{"formula": "β-Si3N4", "sg": "P63/m", "case": "Ge on N's site, charge +2, spin 1/2, on the N site with 3 Si at a mean 1.73 Å, about C1 symmetry, nucleus: N with 3 Si at 1.70 to 1.75 Å, 2.83 Å from the atom with the most spin", "xc": "DFT-HSE06", "remark": "this charge is never the stable one", "isotropic ¹⁴N hfcc [MHz]": 15.4, "dipolar hyperfine coupling T of ¹⁴N (A∥ = A_iso + 2T) [MHz]": 5.64, "¹⁴N quadrupole coupling constant e²qQ/h [MHz]": -1.80, "nuclear quadrupole coupling asymmetry η": 0.23, "integrated spin magnetization in the atom's Voronoi volume [electrons]": 0.101, "atomic s spin population ρs (PAW sphere) [electrons]": 0.006}